compound	space group	system	method	strain energy [meV per atom]	applied uniaxial stress (σ > 0 for tension) [GPa]
LaRuPbSi	P21/m	+1% uniaxial strain along [010]	PET-OMat-S (machine-learned potential)	0.803	1.096